Calculated properties

(101) surface of α-cristobalite SiO2 with 4.9 Q³ silanols per nm², reaction O-SiH2(SiH3)* + H2O → O-SiH2(OH)* + SiH4 (co-reactant's ligand exchange; following O-H* + Si3H8 → O-SiH2(SiH3)* + SiH4; the grafted Si is bonded to one O of the surface), slab area 1.63 nm² per cell | rev-vdW-DF2//r²SCAN+rVV10 (remark: not checked against measurements) | adsorption energy before reaction (negative if bound): -0.67 eV | reaction energy (from the separated reactants to the separated products): -1.31 eV | reaction energy (from the separated reactants to the separated products, at the best site found): -1.36 eV | reaction energy (from the separated reactants to the adsorbed products, before desorption): -1.56 eV | desorption energy of the gaseous product: 0.25 eV